Simulation summary

Fe2Co (space group P-3m1) was studied in EAM (force field), where its mean atomic volume equals 11.5 Å³ per atom. Co₅RuNi₆Cu₃ (space group P31m, trigonal) was studied in hybrid DFT (HSE06) (remark: doubtful), where its mean atomic volume equals 12.0 Å³ per atom.